DFT results

formula & space group & system & theory & result \\
\hline
BaMn2As2 & I4/mmm & at 20 GPa & PBEsol & ρ 8.018 g/cm3; ⟨d$_{NN}$⟩ 2.454 Å; mean distance between the manganese site and the 4 closest atoms 2.295 Å \\
Ga$_{4}$PSb$_{3}$ & Pmm2 & - & PBEsol & ρ 5.349 g/cm3; ⟨d$_{NN}$⟩ 2.505 Å; a-axis lattice constant 4.201 Å; unit cell dimension b 8.413 Å; unit-cell parameter c 5.930 Å; mean distance between the gallium site and the 4 closest atoms 2.576 Å \\
Al$_{2}$GaNAs$_{2}$ & P3m1 & - & PBEsol & ρ 4.242 g/cm3; ⟨d$_{NN}$⟩ 2.185 Å; a-axis lattice constant 3.748 Å; unit-cell parameter c 9.251 Å; mean distance between the arsenic site and the 4 closest atoms 2.395 Å \\
HfSeTe & P6$_{3}$mc & - & r²SCAN+rVV10 & ρ 7.562 g/cm3; ⟨d$_{NN}$⟩ 2.754 Å; a-axis lattice constant 3.773 Å; unit-cell parameter c 13.71 Å; mean distance between the hafnium site and the 6 closest atoms 2.792 Å \\